- monoclinic HfO2 [No. 14], Li in an interstitial position neighboring a C atom occupying an O lattice site, charge-state-specific ground-state geometry: DD-r2SCAN (remark: not checked against measurements) Ω_rel for q = -1 with E_F at the valence-band maximum 11.2 Å³, relaxation volume of the defect with charge -1, electron chemical potential at the CBM 10.0 Å³, slope of defect formation energy vs. (001) biaxial tensile strain, charge state -1, Fermi level at VBM -159 meV/%, ∂E_form/∂ε for [100] uniaxial loading with free lateral relaxation, tensile strain positive, charge -1, Fermi energy at the VBM -150 meV/%
- 4H-SiC [P63mc], interstitial Zn, in the lowest form on its migration path: HSE (remark: not checked against measurements) Ω_rel for q = +2 with E_F at the valence-band maximum 12.2 Å³, relaxation volume of the defect with charge +2, electron chemical potential at the CBM 13.0 Å³